Simulation summary

- rhombohedral perovskite lanthanum aluminate, magnesium substituting for aluminum next to an aluminum vacancy, most stable configuration of each charge state: DD-r²SCAN (remark: rough, as the host's stress is far from linear; the pair may not be bound; not checked against measurements) pressure coefficient of the transition level's height above the valence band (-2/-4) 14 meV/GPa, pressure coefficient of the transition level's depth below the conduction band (-2/-4) -23 meV/GPa